Simulation summary

According to PBE, Ti2CN (space group Pmmm) has a crystallographic density D_x of 5.117 g/cc, a mean nearest-neighbour (NN) spacing of 2.124 Å, a unit-cell edge length a of 3.034 Å, a lattice parameter b of 6.076 Å, a lattice parameter c of 8.574 Å and a mean Ti-site bond distance (CN = 6) of 2.146 Å.
According to LDA, ScSbO4 (space group I41/amd) has a calculated E_g^dir of 2.187 eV.
According to PBEsol, Cr4GaSe8 (space group F-43m) has a maximum local spin moment of 0.254 Bohr magnetons.
According to r2SCAN, Sn6PAs3 (space group R-3m) (pressure: 1 GPa) has an average volume per atom of 29.5 Å³/atom.